r2SCAN with HSE06 band edges run on Sr2BiScO6 [P21/c], nitrogen replacing oxygen, site 4e at 0.33 0.21 0.04 finished: number of unpaired spins in charge state +3 = 2, number of unpaired spins in charge state +2 = 1, number of unpaired spins in charge state +1 = 0.00, number of unpaired spins in charge state 0 = 1, number of unpaired spins in charge state -1 = 0.00
r2SCAN with HSE06 band edges run on Na5Hf2F13 [C2/m], tantalum replacing hafnium finished: number of unpaired spins in charge state +1 = 0.00, number of unpaired spins in charge state 0 = 1, number of unpaired spins in charge state -1 = 2